DFT results

- hexagonal YRu3Si2 [P6/mmm]: PBE (remark: doubtful: it includes the strain energy of another functional's geometry) heat of formation -0.63 eV per atom
- orthorhombic K2PdO2 [Immm]: PBEsol heat of formation -1.09 eV per atom
- monoclinic Sc5Al2N7 [C2/m]: PBE (remark: doubtful: it includes the strain energy of another functional's geometry) heat of formation -1.66 eV per atom
- monoclinic ordered Sc0.5Ga0.5N [C2]: PET-OMAD-S (machine-learned potential) heat of formation -1.09 eV per atom
- orthorhombic Cu6AlSi [Pmm2]: LDA (remark: doubtful: it includes the strain energy of another functional's geometry) heat of formation -0.16 eV per atom
- tetragonal CdZnSn2Sb4 [I-4]: PBE heat of formation -0.05 eV per atom
- orthorhombic AsTe2I [Pmma]: WC heat of formation -0.09 eV per atom
- monoclinic HfMo2N3 [C2/m]: r²SCAN (remark: doubtful: it includes the strain energy of another functional's geometry) heat of formation -0.82 eV per atom
- rhombohedral Zr3Mo3GaSn [R3]: RPBE (remark: doubtful: it includes the strain energy of another functional's geometry) heat of formation -0.08 eV per atom
- MgCdZn2S4 [Pm]: PET-MAD-S 1.6 (machine-learned potential) heat of formation -1.13 eV per atom
- cubic CoAgAl [F-43m]: r²SCAN (remark: not the ground state) heat of formation 0.52 eV per atom
- rhombohedral ScTaC2 [R-3m]: LAK (remark: doubtful: it includes the strain energy of another functional's geometry) heat of formation -0.79 eV per atom
- Pt3NiSi4 [Cmc21]: LAK (remark: doubtful: it includes the strain energy of another functional's geometry) heat of formation -0.53 eV per atom
- tetragonal PbMgS2 [I4/mcm]: r²SCAN heat of formation -1.01 eV per atom
- monoclinic BaLaSi4 [P2/m]: r2SCAN+D3(BJ) (remark: doubtful: it includes the strain energy of another functional's geometry) heat of formation -0.52 eV per atom
- Al4S3Se3 [P2/m]: PBE+D3(BJ) heat of formation -0.95 eV per atom
- WMo3Te8 [Imm2]: optB88-vdW (remark: doubtful: it includes the strain energy of another functional's geometry) heat of formation -0.10 eV per atom
- TaW3Si8 [Pmmm]: SevenNet-l3i5 (machine-learned potential) heat of formation -0.38 eV per atom
- cubic Sn5C3 [P-43m]: r²SCAN (remark: doubtful: it includes the strain energy of another functional's geometry) heat of formation 0.94 eV per atom
- tetragonal GaAl6BAs8 [P-42m]: PET-OMAD-S (machine-learned potential) heat of formation -0.30 eV per atom
- monoclinic silver aluminium sulfide (AgAlS2) [Pm]: PET-MAD-S 1.6 (machine-learned potential) heat of formation -0.41 eV per atom
- hexagonal zirconium nitride (ZrN) [P63/mmc]: r²SCAN heat of formation -1.60 eV per atom [expt.: ZrN (cubic, Fm-3m): formation enthalpy -366 kJ/mol]
- rhombohedral ordered AlTe0.5Se0.5 [R3m]: LDA heat of formation -0.47 eV per atom
- tetragonal ordered HgSe0.5Te0.5 [P4/mmm]: PET-OMat-S (machine-learned potential) heat of formation 0.00 eV per atom